DFT results

r2SCAN gives Mg2AgAu (P4/mmm) a field gradient Vzz (Au) of 4.72 ×10²¹ V/m², a field gradient's asymmetry (Au) of 0.00, a quadrupole coupling size (Au) of 62.4 MHz and a highest NQR line (Au) of 31.2 MHz.